First-principles data

AuSbTe (space group C2/c), (110) surface, 4.2 Å film
functional: vdW-DF2
VBM depth below vacuum: 4.84 eV

β-germanium nitride, Ge-site Ir (IrGe), 1 in every 18 substituted
functional: PET-OMat-S (machine-learned potential)
substitutional energy: 4.31 eV

FeAu4, (101)-oriented film, ~8 Å thick ({551} of the parent cubic lattice), outermost Au replaced by Hg
functional: LDA
workfunction: 4.52 eV

ZrRhAl5 (space group P4/mmm)
functional: MS-PBEl
density of states within about 0.4 eV of the Fermi energy: 0.318 states/eV per atom

Ce2Si7 (space group Cmmm), (110) facet, 22.8-Å-thick slab
functional: r2SCAN+SOC
workfunction: 4.33 eV

Y5InGa2 (space group I4/mcm), neutral Y vacancy (VY) (4-fold site), 32-atom host supercell, chemical potentials taken from the elemental phases
functional: PBEsol
remark: doubtful: it relaxed to a cell whose proportions differ from the given one's by over 8%
E_f: 1.83 eV

KNbO3 (space group P4mm)
functional: HSE06
computed largest energy gap near the Fermi level: 2.880 eV
computed energy separation between the highest filled and lowest empty states: 2.880 eV

In2Au4SbBi (space group I4/mmm), neutral Au on the Sb site (AuSb), 32-atom simulation cell
functional: r2SCAN-L
density of states within about 0.4 eV of the Fermi energy: 0.415 states/eV per atom

LiSrP (space group Pnma)
functional: PBEsol
bulk modulus: 46 GPa

BaLa2RuO6 (space group R-3), neutral Ba-on-La antisite, 40-atom cell
functional: r2SCAN+rVV10
total spin magnetic moment of the cell: 9 μB
maximum site-projected spin moment: 1.793 μB

Hf4IrAu (space group P4/mmm), Au-site In (InAu), 25% In-doped
functional: r2SCAN
lattice parameter a: 3.256 angstrom
c-axis length: 11.18 angstrom
average distance from the impurity site to the 12 nearest atoms: 3.098 angstrom
change in average atomic volume: 1.131 %

InGaSSe (space group Pmn21), (100) facet, 7.7-Å-thick slab
functional: LDA
electron affinity: 4.70 eV